Formula  Symmetry  System  Method  Remark  Result
YBi2O4Cl  P4/mmm, No. 123  +2.25% (110) biaxial strain  PBEsol  -  E_strain 7.910 meV per atom; direction-averaged in-plane stress σ_ip (positive for tension) 3.560 GPa
Ti2Pt2GeSi  R3m, No. 160  +1.6% (0001) biaxial strain  optB88-vdW  doubtful: it includes the strain energy of another functional's geometry  E_strain 7.075 meV per atom
Ca2H3PO6  P-62m, No. 189  under uniaxial strain of +3.6% in the [0001] direction  MACE-MPA-0 (machine-learned potential)  -  E_strain 3.220 meV per atom; axial stress under uniaxial loading (tensile positive) 2.617 GPa
Al3As2PO12  C2, No. 5  under uniaxial strain of -0.8% in the [001] direction  CHGNet 0.3.0 (machine-learned potential)  -  E_strain 0.135 meV per atom; axial stress under uniaxial loading (tensile positive) -0.368 GPa
Ge2Si3  R3m, No. 160  +2.4% (0001) biaxial strain  PBE  -  E_strain 14.04 meV per atom; direction-averaged in-plane stress σ_ip (positive for tension) 4.114 GPa
Ba2LaCu3O7  Pmmm  +1.5% biaxial strain in the (001) plane  PET-OMAD-S (machine-learned potential)  -  E_strain 4.487 meV per atom; direction-averaged in-plane stress σ_ip (positive for tension) 3.450 GPa
InBNP  P3m1, No. 156  -2.4% (0001) biaxial strain  PBE+D3  -  E_strain 15.51 meV per atom; direction-averaged in-plane stress σ_ip (positive for tension) -7.774 GPa
MoS2  -  2D form, +2.4% in-plane biaxial strain  REBO (force field)  -  E_strain 19.97 meV per atom; average in-plane stress σ_2D (+ tensile, − compressive) 4.398 N/m
GeBiSbS4  R3m, No. 160  -1% (0001) biaxial strain  rev-vdW-DF2  -  E_strain 1.533 meV per atom; direction-averaged in-plane stress σ_ip (positive for tension) -0.984 GPa
Ba2ZrTiO6  P4/mmm  -1.6% uniaxial strain along [110]  r2SCAN  -  E_strain 3.189 meV per atom; axial stress under uniaxial loading (tensile positive) -4.366 GPa
6H-SiC  -  -1% (0001) biaxial strain  Tersoff (force field)  -  E_strain 3.921 meV per atom; direction-averaged in-plane stress σ_ip (positive for tension) -6.348 GPa
In3Ga2As5  R3m, No. 160  +1.6% (11-20) biaxial strain  PBEsol  -  E_strain 4.626 meV per atom; direction-averaged in-plane stress σ_ip (positive for tension) 1.824 GPa
Cu2AlGaO4  Imm2, No. 44  +0.5% (001) biaxial strain  PET-OMat-S (machine-learned potential)  -  E_strain 0.698 meV per atom; direction-averaged in-plane stress σ_ip (positive for tension) 1.995 GPa
Ge3Si  R3m  -2% biaxial strain in the (10-10) plane  PET-OMAD-S (machine-learned potential)  -  E_strain 8.169 meV per atom; direction-averaged in-plane stress σ_ip (positive for tension) -3.034 GPa
HfTiO4  Pc, No. 7  +1% [100] uniaxial strain, lateral dimensions fixed  PBE  -  E_strain 1.023 meV per atom; axial stress under uniaxial loading (tensile positive) 3.432 GPa
wurtzite MgTe  -  -4.5% (0001) biaxial strain, out-of-plane dimension fixed  MACE-MPA-0+D3(BJ) (machine-learned potential)  -  E_strain 47.11 meV per atom; direction-averaged in-plane stress σ_ip (positive for tension) -5.615 GPa
Cu4CoNiSn2  Amm2, No. 38  +2.4% [001] uniaxial strain, lateral dimensions fixed  SevenNet-l3i5 (machine-learned potential)  -  E_strain 4.145 meV per atom; axial stress under uniaxial loading (tensile positive) 3.888 GPa
Ta3NbO10  Pm, No. 6  +1.2% (001) biaxial strain  LDA  -  E_strain 0.863 meV per atom; direction-averaged in-plane stress σ_ip (positive for tension) 0.694 GPa
zinc-blende AlAs  F-43m  +2% biaxial strain in the (111) plane, other dimensions held  GFN1-xTB (tight binding)  -  E_strain 8.108 meV per atom; direction-averaged in-plane stress σ_ip (positive for tension) 2.836 GPa
BiFeO3  R3c, No. 161  +0.5% (0001) biaxial strain  PET-OMat-S (machine-learned potential)  not the ground state  E_strain 0.568 meV per atom; direction-averaged in-plane stress σ_ip (positive for tension) 1.410 GPa
Zn2SSe  P3m1, No. 156  -0.5% (0001) biaxial strain  PET-OMAD-S (machine-learned potential)  -  E_strain 0.468 meV per atom; direction-averaged in-plane stress σ_ip (positive for tension) -0.731 GPa
chalcopyrite CuInS2  I-42d, No. 122  under uniaxial strain of +1.5% in the [110] direction  WC  -  E_strain 1.023 meV per atom; axial stress under uniaxial loading (tensile positive) 1.032 GPa
La2ScAlO6  I4/m, No. 87  +2% (001) biaxial strain  PBEsol  -  E_strain 8.587 meV per atom; direction-averaged in-plane stress σ_ip (positive for tension) 5.846 GPa
In5GaAs6  Pm, No. 6  +0.75% (010) biaxial strain  PET-OMAD-S (machine-learned potential)  -  E_strain 1.046 meV per atom; direction-averaged in-plane stress σ_ip (positive for tension) 0.795 GPa
SnGeSi4N8  Pm, No. 6  +3% [001] uniaxial strain, lateral dimensions fixed  SevenNet-0 (machine-learned potential)  -  E_strain 9.369 meV per atom; axial stress under uniaxial loading (tensile positive) 8.465 GPa
Si3C5  -  2D form, +0.8% in-plane biaxial strain  PBE  -  E_strain 2.131 meV per atom; average in-plane stress σ_2D (+ tensile, − compressive) 2.194 N/m
ZrSiO4  P63mc  +3% biaxial strain in the (0001) plane  rigid-ion Morse (force field)  -  E_strain 18.27 meV per atom; direction-averaged in-plane stress σ_ip (positive for tension) 4.130 GPa
Ge7Si  Cmm2  +2% biaxial strain in the (001) plane, other dimensions held  GFN1-xTB (tight binding)  -  E_strain 8.640 meV per atom; direction-averaged in-plane stress σ_ip (positive for tension) 2.803 GPa
TiPtSi2  Pmn21, No. 31  -0.75% (001) biaxial strain  SevenNet-l3i5 (machine-learned potential)  -  E_strain 0.875 meV per atom; direction-averaged in-plane stress σ_ip (positive for tension) -1.297 GPa
ZrS3  P21/m, No. 11  -2% (001) biaxial strain  MACE-MPA-0+D3(BJ) (machine-learned potential)  -  E_strain 7.114 meV per atom; direction-averaged in-plane stress σ_ip (positive for tension) -2.799 GPa
MoTe2  -  2D form, uniaxially strained by +3% along a shortest lattice vector  PBE  -  E_strain 6.757 meV per atom; uniaxial stress (tension positive) 1.921 N/m
TiSi2C3  I-4m2, No. 119  +2% (001) biaxial strain, out-of-plane dimension fixed  PET-OMat-S (machine-learned potential)  -  E_strain 11.52 meV per atom; direction-averaged in-plane stress σ_ip (positive for tension) 7.738 GPa